Computed values

Zr2InS4 (P2/m), neutral Zr vacancy (site 1 of 2), 28-atom cell; HSE06; density of states within about 0.4 eV of the Fermi level 0.006 states/eV per atom
cubic Ti$_{4}$Ni$_{5}$Ag$_{3}$Al$_{4}$ (No. 215); LDA; density of states within about 0.4 eV of the Fermi level 0.628 states/eV per atom